First-principles data

We ran r²SCAN+rVV10 on non-crystalline C-H (20 at.% H, balance C, 2.796 g/cm3) (remark: a learned potential made the glass; the glass is under strong stress) and found that its vibrational specific heat (harmonic, T = 100 K) is 0.0679 J g⁻¹ K⁻¹, its vibrational specific heat (harmonic, T = 150 K) is 0.185 J g⁻¹ K⁻¹, its vibrational specific heat (harmonic, T = 200 K) is 0.341 J g⁻¹ K⁻¹, its vibrational specific heat (harmonic, T = 250 K) is 0.518 J g⁻¹ K⁻¹, its vibrational specific heat (harmonic, T = 300 K) is 0.700 J g⁻¹ K⁻¹ and its vibrational specific heat (harmonic, T = 400 K) is 1.04 J g⁻¹ K⁻¹.
When non-crystalline As0.2Se0.4S0.4 is calculated with r²SCAN+rVV10 (remark: a learned potential made the glass), the vibrational specific heat (harmonic, T = 500 K) is 0.407 J g⁻¹ K⁻¹ and the vibrational specific heat (harmonic, T = 600 K) is 0.411 J g⁻¹ K⁻¹.
When non-crystalline Hf0.89Ta0.11O2.055 is calculated with r²SCAN+rVV10 (remark: a learned potential made the glass), the vibrational specific heat (harmonic, T = 100 K) is 0.116 J g⁻¹ K⁻¹, the vibrational specific heat (harmonic, T = 150 K) is 0.171 J g⁻¹ K⁻¹, the vibrational specific heat (harmonic, T = 200 K) is 0.215 J g⁻¹ K⁻¹, the vibrational specific heat (harmonic, T = 250 K) is 0.247 J g⁻¹ K⁻¹, the vibrational specific heat (harmonic, T = 300 K) is 0.272 J g⁻¹ K⁻¹ and the vibrational specific heat (harmonic, T = 400 K) is 0.303 J g⁻¹ K⁻¹.
When non-crystalline In0.48Zn0.26Zr0.26O1.5 is calculated with r²SCAN+rVV10 (remark: a learned potential made the glass), the vibrational specific heat (harmonic, T = 100 K) is 0.185 J g⁻¹ K⁻¹, the vibrational specific heat (harmonic, T = 150 K) is 0.270 J g⁻¹ K⁻¹, the vibrational specific heat (harmonic, T = 200 K) is 0.334 J g⁻¹ K⁻¹, the vibrational specific heat (harmonic, T = 250 K) is 0.380 J g⁻¹ K⁻¹, the vibrational specific heat (harmonic, T = 300 K) is 0.412 J g⁻¹ K⁻¹ and the vibrational specific heat (harmonic, T = 400 K) is 0.452 J g⁻¹ K⁻¹.
When amorphous Zr35La13Te52 oxide is calculated with r²SCAN+rVV10 (remark: a learned potential made the glass), the vibrational specific heat (harmonic, T = 500 K) is 0.449 J g⁻¹ K⁻¹ and the vibrational specific heat (harmonic, T = 600 K) is 0.462 J g⁻¹ K⁻¹.
We ran r²SCAN+rVV10 on non-crystalline Al0.53Y0.47OxNy (N/(N+O) = 0.39) (remark: a learned potential made the glass) and found that its vibrational specific heat (harmonic, T = 100 K) is 0.195 J g⁻¹ K⁻¹, its vibrational specific heat (harmonic, T = 150 K) is 0.311 J g⁻¹ K⁻¹, its vibrational specific heat (harmonic, T = 200 K) is 0.406 J g⁻¹ K⁻¹, its vibrational specific heat (harmonic, T = 250 K) is 0.479 J g⁻¹ K⁻¹, its vibrational specific heat (harmonic, T = 300 K) is 0.535 J g⁻¹ K⁻¹ and its vibrational specific heat (harmonic, T = 400 K) is 0.608 J g⁻¹ K⁻¹.
We ran DFT (r2SCAN) on a-B6Co8Fe76Y10 (remark: a learned potential made the glass) and found that its vibrational specific heat (harmonic, T = 100 K) is 0.243 J g⁻¹ K⁻¹, its vibrational specific heat (harmonic, T = 150 K) is 0.323 J g⁻¹ K⁻¹, its vibrational specific heat (harmonic, T = 200 K) is 0.364 J g⁻¹ K⁻¹, its vibrational specific heat (harmonic, T = 250 K) is 0.388 J g⁻¹ K⁻¹, its vibrational specific heat (harmonic, T = 300 K) is 0.402 J g⁻¹ K⁻¹ and its vibrational specific heat (harmonic, T = 400 K) is 0.417 J g⁻¹ K⁻¹.
We ran r²SCAN+rVV10 on non-crystalline Al0.37Si0.34B0.29OxNy (N/(N+O) = 0.24) (remark: a learned potential made the glass) and found that its vibrational specific heat (harmonic, T = 100 K) is 0.240 J g⁻¹ K⁻¹, its vibrational specific heat (harmonic, T = 150 K) is 0.404 J g⁻¹ K⁻¹, its vibrational specific heat (harmonic, T = 200 K) is 0.549 J g⁻¹ K⁻¹, its vibrational specific heat (harmonic, T = 250 K) is 0.674 J g⁻¹ K⁻¹, its vibrational specific heat (harmonic, T = 300 K) is 0.779 J g⁻¹ K⁻¹ and its vibrational specific heat (harmonic, T = 400 K) is 0.937 J g⁻¹ K⁻¹.
When non-crystalline Ga0.4Sn0.33In0.27O1.665 is calculated with r²SCAN+rVV10 (remark: a learned potential made the glass), the vibrational specific heat (harmonic, T = 500 K) is 0.476 J g⁻¹ K⁻¹ and the vibrational specific heat (harmonic, T = 600 K) is 0.492 J g⁻¹ K⁻¹.
When non-crystalline In0.51Zn0.22Sn0.18Hf0.09O1.525 is calculated with r²SCAN+rVV10 (remark: a learned potential made the glass), the vibrational specific heat (harmonic, T = 500 K) is 0.425 J g⁻¹ K⁻¹ and the vibrational specific heat (harmonic, T = 600 K) is 0.437 J g⁻¹ K⁻¹.
When non-crystalline Ge0.5Se0.25S0.25 is calculated with r²SCAN+rVV10 (remark: a learned potential made the glass), the vibrational specific heat (harmonic, T = 100 K) is 0.245 J g⁻¹ K⁻¹, the vibrational specific heat (harmonic, T = 150 K) is 0.304 J g⁻¹ K⁻¹, the vibrational specific heat (harmonic, T = 200 K) is 0.335 J g⁻¹ K⁻¹, the vibrational specific heat (harmonic, T = 250 K) is 0.352 J g⁻¹ K⁻¹, the vibrational specific heat (harmonic, T = 300 K) is 0.363 J g⁻¹ K⁻¹ and the vibrational specific heat (harmonic, T = 400 K) is 0.374 J g⁻¹ K⁻¹.
We ran r²SCAN+rVV10 on non-crystalline B0.37N0.31C0.27H0.05 (2.925 g/cm3) (remark: a learned potential made the glass; the glass is under strong stress) and found that its vibrational specific heat (harmonic, T = 500 K) is 1.34 J g⁻¹ K⁻¹ and its vibrational specific heat (harmonic, T = 600 K) is 1.51 J g⁻¹ K⁻¹.
When amorphous Hf70Zr19Nb11 oxide is calculated with r²SCAN+rVV10 (remark: a learned potential made the glass), the vibrational specific heat (harmonic, T = 100 K) is 0.128 J g⁻¹ K⁻¹, the vibrational specific heat (harmonic, T = 150 K) is 0.193 J g⁻¹ K⁻¹, the vibrational specific heat (harmonic, T = 200 K) is 0.244 J g⁻¹ K⁻¹, the vibrational specific heat (harmonic, T = 250 K) is 0.282 J g⁻¹ K⁻¹, the vibrational specific heat (harmonic, T = 300 K) is 0.310 J g⁻¹ K⁻¹ and the vibrational specific heat (harmonic, T = 400 K) is 0.346 J g⁻¹ K⁻¹.
When non-crystalline Zn0.52Ge0.28W0.2O1.68 is calculated with r²SCAN+rVV10 (remark: a learned potential made the glass), the vibrational specific heat (harmonic, T = 500 K) is 0.499 J g⁻¹ K⁻¹ and the vibrational specific heat (harmonic, T = 600 K) is 0.517 J g⁻¹ K⁻¹.
When amorphous As29Sb22Se30Te19 is calculated with r²SCAN+rVV10 (remark: a learned potential made the glass), the vibrational specific heat (harmonic, T = 500 K) is 0.255 J g⁻¹ K⁻¹ and the vibrational specific heat (harmonic, T = 600 K) is 0.256 J g⁻¹ K⁻¹.
When amorphous W55Ir40Au5 is calculated with DFT (r2SCAN) (remark: a learned potential made the glass), the vibrational specific heat (harmonic, T = 100 K) is 0.0977 J g⁻¹ K⁻¹, the vibrational specific heat (harmonic, T = 150 K) is 0.115 J g⁻¹ K⁻¹, the vibrational specific heat (harmonic, T = 200 K) is 0.122 J g⁻¹ K⁻¹, the vibrational specific heat (harmonic, T = 250 K) is 0.126 J g⁻¹ K⁻¹, the vibrational specific heat (harmonic, T = 300 K) is 0.128 J g⁻¹ K⁻¹ and the vibrational specific heat (harmonic, T = 400 K) is 0.130 J g⁻¹ K⁻¹.
When a-Ni78P14W8 is calculated with DFT (r2SCAN) (remark: a learned potential made the glass), the vibrational specific heat (harmonic, T = 100 K) is 0.202 J g⁻¹ K⁻¹, the vibrational specific heat (harmonic, T = 150 K) is 0.275 J g⁻¹ K⁻¹, the vibrational specific heat (harmonic, T = 200 K) is 0.314 J g⁻¹ K⁻¹, the vibrational specific heat (harmonic, T = 250 K) is 0.336 J g⁻¹ K⁻¹, the vibrational specific heat (harmonic, T = 300 K) is 0.349 J g⁻¹ K⁻¹ and the vibrational specific heat (harmonic, T = 400 K) is 0.364 J g⁻¹ K⁻¹.
We ran r²SCAN+rVV10 on non-crystalline Ta0.5Hf0.28Al0.22O2.14 (remark: a learned potential made the glass) and found that its vibrational specific heat (harmonic, T = 500 K) is 0.378 J g⁻¹ K⁻¹ and its vibrational specific heat (harmonic, T = 600 K) is 0.393 J g⁻¹ K⁻¹.
When non-crystalline Hf0.71Ti0.29O2 is calculated with r²SCAN+rVV10 (remark: a learned potential made the glass), the vibrational specific heat (harmonic, T = 500 K) is 0.385 J g⁻¹ K⁻¹ and the vibrational specific heat (harmonic, T = 600 K) is 0.398 J g⁻¹ K⁻¹.
We ran r²SCAN+rVV10 on non-crystalline Si0.29C0.35N0.36 (2.783 g/cm3) (remark: a learned potential made the glass) and found that its vibrational specific heat (harmonic, T = 500 K) is 1.05 J g⁻¹ K⁻¹ and its vibrational specific heat (harmonic, T = 600 K) is 1.14 J g⁻¹ K⁻¹.
When amorphous Ge19Te74S7 is calculated with r²SCAN+rVV10 (remark: a learned potential made the glass), the vibrational specific heat (harmonic, T = 100 K) is 0.177 J g⁻¹ K⁻¹, the vibrational specific heat (harmonic, T = 150 K) is 0.199 J g⁻¹ K⁻¹, the vibrational specific heat (harmonic, T = 200 K) is 0.209 J g⁻¹ K⁻¹, the vibrational specific heat (harmonic, T = 250 K) is 0.215 J g⁻¹ K⁻¹, the vibrational specific heat (harmonic, T = 300 K) is 0.218 J g⁻¹ K⁻¹ and the vibrational specific heat (harmonic, T = 400 K) is 0.221 J g⁻¹ K⁻¹.
We ran DFT (r2SCAN) on non-crystalline N17W62Zr21 (remark: a learned potential made the glass; some cells are partly ordered) and found that its vibrational specific heat (harmonic, T = 100 K) is 0.110 J g⁻¹ K⁻¹, its vibrational specific heat (harmonic, T = 150 K) is 0.136 J g⁻¹ K⁻¹, its vibrational specific heat (harmonic, T = 200 K) is 0.151 J g⁻¹ K⁻¹, its vibrational specific heat (harmonic, T = 250 K) is 0.160 J g⁻¹ K⁻¹, its vibrational specific heat (harmonic, T = 300 K) is 0.166 J g⁻¹ K⁻¹ and its vibrational specific heat (harmonic, T = 400 K) is 0.173 J g⁻¹ K⁻¹.
When non-crystalline Si0.63Al0.16B0.14Zr0.07O1.85 is calculated with r²SCAN+rVV10 (remark: a learned potential made the glass), the vibrational specific heat (harmonic, T = 100 K) is 0.265 J g⁻¹ K⁻¹, the vibrational specific heat (harmonic, T = 150 K) is 0.408 J g⁻¹ K⁻¹, the vibrational specific heat (harmonic, T = 200 K) is 0.529 J g⁻¹ K⁻¹, the vibrational specific heat (harmonic, T = 250 K) is 0.630 J g⁻¹ K⁻¹, the vibrational specific heat (harmonic, T = 300 K) is 0.715 J g⁻¹ K⁻¹ and the vibrational specific heat (harmonic, T = 400 K) is 0.846 J g⁻¹ K⁻¹.
When amorphous Co45B22Fe18Sc15 is calculated with DFT (r2SCAN) (remark: a learned potential made the glass), the vibrational specific heat (harmonic, T = 500 K) is 0.514 J g⁻¹ K⁻¹ and the vibrational specific heat (harmonic, T = 600 K) is 0.523 J g⁻¹ K⁻¹.
When non-crystalline Al0.65Hf0.19La0.16O1.595 is calculated with r²SCAN+rVV10 (remark: a learned potential made the glass), the vibrational specific heat (harmonic, T = 500 K) is 0.561 J g⁻¹ K⁻¹ and the vibrational specific heat (harmonic, T = 600 K) is 0.585 J g⁻¹ K⁻¹.
We ran r²SCAN+rVV10 on non-crystalline Al0.58Si0.42O1.71 (remark: a learned potential made the glass) and found that its vibrational specific heat (harmonic, T = 100 K) is 0.242 J g⁻¹ K⁻¹, its vibrational specific heat (harmonic, T = 150 K) is 0.406 J g⁻¹ K⁻¹, its vibrational specific heat (harmonic, T = 200 K) is 0.549 J g⁻¹ K⁻¹, its vibrational specific heat (harmonic, T = 250 K) is 0.668 J g⁻¹ K⁻¹, its vibrational specific heat (harmonic, T = 300 K) is 0.764 J g⁻¹ K⁻¹ and its vibrational specific heat (harmonic, T = 400 K) is 0.905 J g⁻¹ K⁻¹.
When non-crystalline Ge30S23Sb21Se26 is calculated with r²SCAN+rVV10 (remark: a learned potential made the glass), the vibrational specific heat (harmonic, T = 500 K) is 0.324 J g⁻¹ K⁻¹ and the vibrational specific heat (harmonic, T = 600 K) is 0.326 J g⁻¹ K⁻¹.
When non-crystalline Sn0.58Al0.23In0.19O1.79 is calculated with r²SCAN+rVV10 (remark: a learned potential made the glass), the vibrational specific heat (harmonic, T = 100 K) is 0.160 J g⁻¹ K⁻¹, the vibrational specific heat (harmonic, T = 150 K) is 0.246 J g⁻¹ K⁻¹, the vibrational specific heat (harmonic, T = 200 K) is 0.315 J g⁻¹ K⁻¹, the vibrational specific heat (harmonic, T = 250 K) is 0.368 J g⁻¹ K⁻¹, the vibrational specific heat (harmonic, T = 300 K) is 0.408 J g⁻¹ K⁻¹ and the vibrational specific heat (harmonic, T = 400 K) is 0.459 J g⁻¹ K⁻¹.
When non-crystalline Hf0.59Si0.23Y0.18O1.91 is calculated with r²SCAN+rVV10 (remark: a learned potential made the glass), the vibrational specific heat (harmonic, T = 500 K) is 0.399 J g⁻¹ K⁻¹ and the vibrational specific heat (harmonic, T = 600 K) is 0.415 J g⁻¹ K⁻¹.
We ran r²SCAN+rVV10 on non-crystalline La0.61Ti0.39O1.695 (remark: a learned potential made the glass) and found that its vibrational specific heat (harmonic, T = 500 K) is 0.469 J g⁻¹ K⁻¹ and its vibrational specific heat (harmonic, T = 600 K) is 0.481 J g⁻¹ K⁻¹.
When non-crystalline Hf0.89Si0.06Ta0.05O2.025 is calculated with r²SCAN+rVV10 (remark: a learned potential made the glass), the vibrational specific heat (harmonic, T = 500 K) is 0.331 J g⁻¹ K⁻¹ and the vibrational specific heat (harmonic, T = 600 K) is 0.343 J g⁻¹ K⁻¹.
We ran r²SCAN+rVV10 on non-crystalline Ta0.46Ti0.31Pb0.23O2 (remark: a learned potential made the glass) and found that its vibrational specific heat (harmonic, T = 100 K) is 0.146 J g⁻¹ K⁻¹, its vibrational specific heat (harmonic, T = 150 K) is 0.208 J g⁻¹ K⁻¹, its vibrational specific heat (harmonic, T = 200 K) is 0.255 J g⁻¹ K⁻¹, its vibrational specific heat (harmonic, T = 250 K) is 0.291 J g⁻¹ K⁻¹, its vibrational specific heat (harmonic, T = 300 K) is 0.318 J g⁻¹ K⁻¹ and its vibrational specific heat (harmonic, T = 400 K) is 0.353 J g⁻¹ K⁻¹.